When a C atom (bonded to H and 2 C, and to Al and Ru of the surface; one of 2 alike) of intact adsorbed (benzene)(1,3-cyclohexadiene)ruthenium on clean RuAl(110) (adsorbed at a surface density of 1.00 × 10¹⁴ per cm²) is calculated with r2SCAN on r2SCAN+rVV10 geometries (remark: partly dissociated, with a bond stretched by over 18%; at best metastable, as a reacted form is lower), the Bader charge of C (ground state) is -0.36 e, the Bader charge of C (with the core hole, counting its charge) is -1.21 e and the adsorbate's gain of Bader electrons with the core hole (which overstates the charge transfer) is 0.86. When a C atom (bonded to O and Mo; one of 5 alike) of intact adsorbed Mo(CO)6 on pristine β-Ga₂O₃(010) (adsorbed at a surface density of 0.73 × 10¹⁴ per cm²) is calculated with r2SCAN on r2SCAN+rVV10 geometries (remark: the surface is metastable, as it has a lower form), the Bader charge of C (ground state) is 0.92 e and the range of the initial-state C 1s shifts over the like atoms (highest less lowest) is 0.67 eV.